{"formula": "tetragonal zirconium(IV) oxide", "case": "point defect Li_{i}^0, 24-atom supercell, O-rich conditions", "xc": "DFT (LDA)", "ΔEf [eV]": 1.55}
{"formula": "rhombohedral AlGa3P4", "sg": "R3m, #160", "case": "point defect Cd_{Al}, 1-in-4 replacement", "xc": "DFT-PBEsol", "a [Å]": 3.852, "lattice parameter c [Å]": 38.08, "avg. dopant–NN distance (4 neighbors) [Å]": 2.486, "volumetric strain based on volume per atom [%]": 1.046}
{"formula": "monoclinic Sn4VS5Se5", "sg": "Cm, #8", "xc": "vdW-DF-cx", "calculated highest occupied to lowest unoccupied eigenvalue gap [eV]": 0.000}
{"formula": "trigonal MoW2NbS8", "sg": "P3m1, #156", "xc": "GFN1-xTB (tight binding)", "density of states within about 0.4 eV of the Fermi energy [states/eV per atom]": 0.252}